crystal; case; functional; remark; common logarithm of the net per-site reaction rate in s⁻¹ at 250 °C, competition from other reactions ignored; common logarithm of the net per-site reaction rate in s⁻¹ at 400 °C, competition from other reactions ignored; common logarithm of the net per-site reaction rate in s⁻¹ at 550 °C, competition from other reactions ignored
amorphous SiO2 with 4.1 OH per nm²; "reaction O-H* + MoCl5 → O-MoCl4* + HCl at a full inhibitor layer of acetic acid (bound by AcOH + OH* → C2H3O2* + H2O; 3.4 per nm²), less one molecule per cell,, 1.45 nm² cell, gas at 10 Pa"; transition-state theory on rev-vdW-DF2//r2SCAN+rVV10; "not checked against measurements; one patch of a glass that a learned potential made; the slab has a lower form; with estimated vibrations"; -3.1; -2.6; -2.2